Formula & Space group & Case & Theory & Remark & Result \\
\hline
corundum-type dititanium trioxide & R$\bar{3}$c & (0001) biaxial strain, ε = +3% & DFT (PBEsol) & - & energy relative to the unstrained cell 17.98 meV/atom; mean in-plane stress, positive in tension 9.577 GPa \\
In5GaP2Sb4 & Cm & -1% biaxial strain in the (001) plane & DFT (PBE) & - & energy relative to the unstrained cell 1.874 meV/atom; mean in-plane stress, positive in tension -0.928 GPa \\
HfGeTe4 & Cmc21 & -0.75% biaxial strain in the (010) plane & PBE+D3(BJ) & - & energy relative to the unstrained cell 1.030 meV/atom; mean in-plane stress, positive in tension -0.677 GPa \\
ZrTiNi$_{2}$Si$_{4}$ & Pm & (010) biaxial strain, ε = +1.5% & PET-OMat-S (machine-learned potential) & - & energy relative to the unstrained cell 4.017 meV/atom; mean in-plane stress, positive in tension 3.021 GPa \\
cesium dichloroiodate (CsICl$_{2}$) & R$\bar{3}$m & shear strain of +4.5% between the [0001] and [1$\bar{1}$00] directions & r2SCAN meta-GGA & - & energy relative to the unstrained cell 1.458 meV/atom; shear stress 0.286 GPa \\
Al$_{2}$GaP$_{2}$As & P3m1 & (10$\bar{1}$0) biaxial strain, ε = -3% & PET-OMAD-S (machine-learned potential) & - & energy relative to the unstrained cell 18.15 meV/atom; mean in-plane stress, positive in tension -4.676 GPa \\
ScInN$_{2}$ & R$\bar{3}$m & uniaxially strained by +1.6% along [0001], zero transverse strain & PET-MAD-S 1.6 (machine-learned potential) & - & energy relative to the unstrained cell 3.658 meV/atom; uniaxial stress, positive in tension 5.990 GPa \\
antimony(III) selenide (Sb$_{2}$Se$_{3}$) & Pnma & (100) biaxial strain, ε = -2% & PET-OMAD-S+D3(BJ) (machine-learned potential) & - & energy relative to the unstrained cell 5.793 meV/atom; mean in-plane stress, positive in tension -1.930 GPa \\
Hf$_{2}$PtNiSn$_{2}$ & R3m & (0001) biaxial strain, ε = -1.5% & DFT (PBEsol) & - & energy relative to the unstrained cell 7.859 meV/atom; mean in-plane stress, positive in tension -4.311 GPa \\
tungstic oxide (WO$_{3}$) & P$\bar{4}$2$_{1}$m & [110] axis strained uniaxially by +1% & DFT (PBEsol) & - & energy relative to the unstrained cell 0.684 meV/atom; uniaxial stress, positive in tension 1.586 GPa \\
IrCo$_{3}$Si$_{4}$ & R3 & shear strain of +1.5% between the [0001] and [1$\bar{1}$00] directions & r2SCAN meta-GGA & - & energy relative to the unstrained cell 0.831 meV/atom; shear stress 1.600 GPa \\
WSTe & R3m & shear strain of +1.5% between the [0001] and [1$\bar{1}$00] directions & PET-OMAD-S+D3(BJ) (machine-learned potential) & - & energy relative to the unstrained cell 0.751 meV/atom; shear stress 0.835 GPa \\
SnSi$_{7}$C$_{8}$ & P3m1 & [0001] axis strained uniaxially by -2% & GFN1-xTB (tight binding) & - & energy relative to the unstrained cell 6.057 meV/atom; uniaxial stress, positive in tension -8.466 GPa \\
K$_{2}$TaNbO$_{6}$ & P4/mmm & (110) biaxial strain, ε = -0.5% & PET-MAD-S 1.6 (machine-learned potential) & - & energy relative to the unstrained cell 0.703 meV/atom; mean in-plane stress, positive in tension -1.767 GPa \\
BaCaTi$_{2}$O$_{6}$ & P4mm & [110] axis strained uniaxially by +2% & rigid-ion Morse (force field) & doubtful & energy relative to the unstrained cell 3.722 meV/atom; uniaxial stress, positive in tension 4.853 GPa \\
PtInAl & F$\bar{4}$3m & (001) biaxial strain, ε = +3.6% & PET-OMat-S (machine-learned potential) & - & energy relative to the unstrained cell 18.84 meV/atom; mean in-plane stress, positive in tension 4.141 GPa \\
wurtzite CdS & P63mc & +2.25% shear strain between [0001] and [1-100] & Stillinger-Weber (force field) & - & energy relative to the unstrained cell 1.531 meV/atom; shear stress 0.882 GPa \\
In2NAs & R3m & -0.5% biaxial strain in the (11-20) plane & SevenNet-l3i5 (machine-learned potential) & - & energy relative to the unstrained cell 0.360 meV/atom; mean in-plane stress, positive in tension -0.524 GPa \\
GaB$_{4}$N$_{3}$P$_{2}$ & R3m & (0001) biaxial strain, ε = +3% & PET-OMAD-S (machine-learned potential) & - & energy relative to the unstrained cell 21.21 meV/atom; mean in-plane stress, positive in tension 11.52 GPa \\
Mg$_{5}$Cd$_{2}$O$_{7}$ & C2/m & (001) biaxial strain, ε = -2% & DFT (PBEsol) & - & energy relative to the unstrained cell 8.118 meV/atom; mean in-plane stress, positive in tension -6.377 GPa \\
zinc-blende HgSe & F-43m & +3% biaxial strain in the (001) plane & DFT (PBEsol) & - & energy relative to the unstrained cell 5.582 meV/atom; mean in-plane stress, positive in tension 1.052 GPa \\
tetragonal zircon bismuth orthovanadate & - & biaxially strained by +2.4% in the (001) plane, cell otherwise fixed & DFT (PBE) & - & energy relative to the unstrained cell 9.540 meV/atom; mean in-plane stress, positive in tension 4.175 GPa \\
W$_{2}$MoO$_{9}$ & Cmmm & uniaxially strained by -2.25% along [010], zero transverse strain & DFT (PBEsol) & - & energy relative to the unstrained cell 9.587 meV/atom; uniaxial stress, positive in tension -8.755 GPa \\
arsenous iodide (AsI$_{3}$) & R$\bar{3}$ & [1$\bar{1}$00] axis strained uniaxially by +0.8% & rev-vdW-DF2 & - & energy relative to the unstrained cell 0.197 meV/atom; uniaxial stress, positive in tension 0.243 GPa \\